[BEEF-vdW] Cs2PbCl2At2 in I4/mmm, +1% uniaxial strain along [110]: V/N = 49.3 Å³ per atom
[r²SCAN] Ti-Nb-Pt-Al compound TiNbPtAl5 in Pmm2: bulk resistivity at room temperature = 26.4 micro-ohm cm